With PBE, we obtain for Fe (space group I4/mmm, tetragonal) (under biaxial strain of -1% in the (100) plane) a unit-cell edge length c of 3.644 angstrom, a crystal density of 8.769 g cm⁻³, an average distance from each atom to its closest neighbor of 2.394 angstrom, a distance from iron to the closest atom in its first coordination shell of 2.394 angstrom, a distance from Fe to its farthest first-shell neighbor of 2.494 angstrom and a lattice strain Δd/d0 of the (100) planes of 0.231 %. Measurements on unstrained Fe (bcc, Im-3m) find a density of 7.8 g/cm³.